CaIrGaAl [R3m] was studied in HSE06 hybrid DFT (remark: doubtful: it includes the strain energy of another functional's geometry), where its formation energy per atom equals -0.68 eV/atom.
Ru2Cu3Pt5Al4 [Amm2] was studied in MACE-MPA-0 (machine-learned potential), where its formation energy per atom equals -0.27 eV/atom.